DFT results

## Ca4MnO5 in I4/m
r²SCAN results
density: 3.73 g/cm³
energy above competing phases: 27 meV/atom
cohesive energy: 5.51 eV/atom

## Sr2Ga2GeO7 in P21
r²SCAN results
electronic permittivity by r2SCAN: 3.09